Simulation summary

Calculations on CH3CHCH2 adsorbed on Ir(100) with detailed balance with unit sticking on r2SCAN+rVV10//rev-vdW-DF2 (remark: the same calculation in rev-vdW-DF2 missed its lab check on binding energies) yield a log10(k_des/s⁻¹) at 200 °C of -2.8, a log10(k_des/s⁻¹) at 300 °C of 0.7 and a log10(k_des/s⁻¹) at 400 °C of 3.1. With detailed balance with unit sticking on RPBE//rev-vdW-DF2, we obtain for CH₃I* on tetragonal MoSi₂(110) (Mo/Si termination) (remark: the same calculation in rev-vdW-DF2 missed its lab check on binding energies) a log10(k_des/s⁻¹) at 200 °C of 12.2, a log10(k_des/s⁻¹) at 300 °C of 12.6 and a log10(k_des/s⁻¹) at 400 °C of 12.9. With detailed balance with unit sticking on optB88-vdW//rev-vdW-DF2, we obtain for CH3N(CH3)CH2CH2NCH2 adsorbed on Al-terminated NiAl(100) (remark: the same calculation in rev-vdW-DF2 missed its lab check on binding energies) a log10(k_des/s⁻¹) at 200 °C of -16.2, a log10(k_des/s⁻¹) at 300 °C of -9.8 and a log10(k_des/s⁻¹) at 400 °C of -5.3. Calculations on Al(N(CH3)2)I2 adsorbed on Al/Cu-terminated θ-CuAl2(101) with detailed balance with unit sticking on RPBE//rev-vdW-DF2 (remark: the same calculation in rev-vdW-DF2 missed its lab check on binding energies) yield a log10(k_des/s⁻¹) at 200 °C of 9.2, a log10(k_des/s⁻¹) at 300 °C of 10.8 and a log10(k_des/s⁻¹) at 400 °C of 11.8.